First-principles data

| crystal | symmetry | functional | result | experiment |
|---|---|---|---|---|
| Cu4YSi3 | P4/mmm | r²SCAN | modulus of rigidity (G) 65 GPa; tensile modulus 166 GPa | - |
| ε-Fe2N-type tungsten semicarbide | - | r²SCAN | formation energy per atom 0.0 eV atom⁻¹ | W2C (hexagonal): formation enthalpy -26.4 kJ/mol (298 K) |
| TiVP2O8 | R3 | r2SCAN+U | atomic volume 12 Å^3/atom | - |
| Ti2HfC | Cmmm | r²SCAN | spin polarization of the current (negative for minority spin) 0.00 %; lowest Drude plasma frequency in any crystal direction 3.08 eV; maximum plasma frequency over all directions 4.19 eV; ρλ product 12.8 10⁻¹⁶ Ω m²; minimum ρλ over the transport axes 11.1 10⁻¹⁶ Ω m²; ρλ figure of merit along the least favorable axis 16.1 10⁻¹⁶ Ω m² | - |